Ca2Pt2Ge in Immm, no. 71
functional: DFT (PBE)
formation energy: -0.92 eV/atom

Fe2Pd5In in P4/mmm, no. 123
functional: r2SCAN meta-GGA
calculated band gap: 0.00 eV

K2O2 in Immm, no. 71
functional: HSE06 hybrid DFT
calculated least direct gap: 4.13 eV

CsBrCl4 in P2_1/c, no. 14
functional: r2SCAN+rVV10
magnetic moment: 0.00 μB/atom

RbHTe in R3m, no. 160
functional: r2SCAN+rVV10
formation energy: -0.64 eV/atom

Ni3Ga3Si4 in Im-3m, no. 229
functional: r2SCAN meta-GGA
formation energy: -0.26 eV/atom

Na12BeTe3F8 in I-43m, no. 217
functional: PBEsol, at 300 K with vibrations
volume at 300 K with vibrations by PBEsol: 18.06 Å³ per atom

ZrMoSi in Pnma
functional: r2SCAN meta-GGA
magnetic moment: 0.00 μB/atom

double perovskite LiSr2ReO6 in I4/m, no. 87
functional: r2SCAN meta-GGA
electronic permittivity: 4.35
lowest optical vibration at Γ: 48 cm⁻¹
highest vibration at Γ, with the longitudinal shift: 836 cm⁻¹

Hf5O7F6 in P2/m, no. 10
functional: a learned potential, on a structure that the potential relaxed and DFT didn't
volume by a learned potential, on a structure that it relaxed and DFT didn't: 13.54 Å³ per atom
formation energy by a learned potential, on a structure that it relaxed and DFT didn't: -3.907 eV per atom
energy above rivals by a learned potential, on a structure that it relaxed and DFT didn't: 59 meV per atom

HfZrCl2 in R3m
functional: r2SCAN+rVV10
magnetic moment: 0.00 μB/atom

AuSb8 in P-1, no. 2
functional: r2SCAN meta-GGA
formation energy: 0.02 eV/atom